Calculated properties

[ωB97X-D3(BJ)] gas-phase proton-transfer reaction ZnH(C2H5) + H2 → ZnH2 + C2H6: Zn-H distance (new bond in the first product) = 1.54 Å, Zn-H Mayer bond order (new bond in the first product) = 0.96, Hirshfeld charge on the Zn in the first product = 0.35 e, H-C distance (new bond in the second product) = 1.10 Å, H-C Mayer bond order (new bond in the second product) = 0.98
[PBEsol] HfO2 (amorphous, surface OH: 6.7 nm⁻²), band of the O-H stretch of OH bonded to two Hf (2 modes per cell) at the reacting site after the step O-H* + O-HfCl3* → (O)2HfCl2* + HCl (earlier: HfCl4 binds at O-H and loses Cl as HCl), cell area 1.2 nm² (remark: one small patch, and a learned potential made the glass; the product may have lower forms): mean length of the stretching bonds = 0.974 Å
[r2SCAN with half a core hole] amorphous multicomponent oxide with In, Ga and Zn cations in a mole ratio of 3:1:2, O atom (neighbours Zn at 2.04 Å (which has 5 O), In at 2.10 Å (5 O), In at 2.18 Å (5 O), In at 2.28 Å (5 O); 2.36 Å from the defect) at an O vacancy (charge +2; the missing O was bonded to 4 In; nearest metals In at 2.3 Å, In at 2.4 Å, In at 2.5 Å, In at 2.6 Å and Ga at 3.5 Å), broadened by 1 eV, energy scale aligned to the experimental peak of ZnO (remark: not checked against measurements; a learned potential made the glass): peak cross-section of the O K-edge absorption (1st of 5 peaks) = 1.09 Mb, peak cross-section of the O K-edge absorption (2nd of 5 peaks) = 0.83 Mb, peak cross-section of the O K-edge absorption (3rd of 5 peaks) = 0.85 Mb, peak cross-section of the O K-edge absorption (4th of 5 peaks) = 0.60 Mb, peak cross-section of the O K-edge absorption (5th of 5 peaks) = 0.55 Mb
[rev-vdW-DF2] subsurface interstitial O under the Si-terminated C49-TiSi2(021) surface, axes a < c < b, the most weakly bound atom of an adsorbed layer of 4.9 O atoms/nm² (4 per cell), with the others left on the surface, most stable site up to 2.37 Å deep (remark: the real surface would probably be partly covered by its own adatoms): height of O above the clean surface's top atoms = -1.87 Å, distance from O to the nearest Si = 1.74 Å, distance from O to the nearest Ti = 2.00 Å, distance from O to the nearest other O of the layer = 2.69 Å, Bader charge of O = -1.61 e
[DD-RSH-CAM] rhombohedral YOF, Ni substitutional on Y (remark: less sure for a partly filled d or f shell; the carriers may be the host's own; a charge may not be stable; the host's gap may be too wide; this method missed its lab check): transition level above valence band (+2/0) = 2.64 eV, transition level below conduction band (+2/0) = 5.88 eV, transition level above valence band (-2/-3) = 8.18 eV, transition level below conduction band (-2/-3) = 0.34 eV
[r2SCAN+rVV10] amorphous BN with sp² bonding, reaction B-N + HCl → B-Cl + H-N of one molecule with one B-N bond, scission of a representative 1.44 Å bond, with 3 N around the attacked boron and 3 B around the leaving nitrogen, whose other bonds lie 110° and 119° from it (remark: barely checked against measurements; the glass is a bond-switching model; probably about 0.2 eV too low, to judge by coupled cluster on molecules; the highest of 2 saddles; a higher saddle may lie on the way): transition-state energy (relative to the free gas and the empty glass) = 2.12 eV, activation barrier (from the molecule's lowest state beside the bond) = 1.84 eV
[PBEsol] Ga2O3 (space group R-3c), corundum lattice, sheared along [2-1-10] on the (0001) plane, remaining stresses kept at zero: true shear stress (at 15.8% shear strain) = 9.43 GPa, true shear stress (at 16.6% shear strain) = 9.19 GPa, true shear stress (at 17.5% shear strain) = 4.74 GPa
[DD-PBE0 on HSE06 geometries] m-ZrO2, La substitutional on Zr paired with a N substitutional on O, charge +1, spin 1/2, on the O site with 3 Zr at a mean 2.09 Å, about C1 symmetry, nucleus: O with 1 N at 1.38 Å and 3 Zr at 2.29 to 2.33 Å, 1.38 Å from the atom with the most spin: isotropic ¹⁷O hyperfine coupling a = -12.2 MHz, axial ¹⁷O hyperfine coupling b (A∥ = a + 2b) = -23.9 MHz, quadrupole coupling eQVzz/h of ¹⁷O = -11.5 MHz, net spin on the atom (in its Voronoi cell) = 0.131 electrons
[B2GP-PLYP-D3(BJ)//ωB97X-D3(BJ)] gas-phase dissociation MgCp(tBu) → Mg(tBu) + Cp (remark: not checked against measurements): bond dissociation energy at 0 K = 3.57 eV
[r²SCAN] amorphous indium gallium oxide with an atomic In:Ga ratio of 1:5, O atom (bonded to 3 Ga; 2.90 Å from the defect) at interstitial H (charge -1; as H on metal; nearest metals Ga at 1.6 Å, In at 2.0 Å, In at 3.3 Å, Ga at 3.4 Å and Ga at 3.5 Å) (remark: not checked against measurements; a learned potential made the glass; usually not the lowest form at this charge; without the cell's charged background, about 0.2 eV higher per unit of positive charge; with the core hole its sign may differ): initial-state O 1s binding-energy shift (relative to its element's mean in the defect-free film) = -0.34 eV, initial-state O 1s binding-energy shift (relative to the same atom without the defect) = 0.07 eV
[DD-RSH-CAM] rhombohedral Bi2Te3 (space group R-3m), Cd on Bi's site (remark: this method missed its lab check): highest stable charge = 0.00 e, lowest stable charge = -1 e
[PBE0-D3(BJ)/SMD//B3LYP-D4] HF-induced splitting of In(OH)2(H2O)-PH2 (InP model cluster) at its In–P bond under aqueous conditions, 1 more explicit water molecule(s), etchant 1 M, mechanism in which the metal first takes up the new group (remark: this method missed its lab check; the change with temperature is unreliable; the metal has fewer neighbors than in many solids, so may react far more easily than its film; the metal may hold too few waters; ωB97M-V's barriers on metals are below measured ones): log10 of the Eyring rate per bond in s⁻¹ (80 °C, 1 mol/L of etchant) = -0.9